Simulation summary

Compound, Case, Method, Bond distance of the new O–In bond in the final state [Å]
(01-12) InF3 surface, "ligand transfer F* + Sn(acac)2 → acac* + SnF(acac), which hands acac to a top In atom (originally bonded to 6 F), 1.17 nm² supercell", r²SCAN+rVV10, 2.12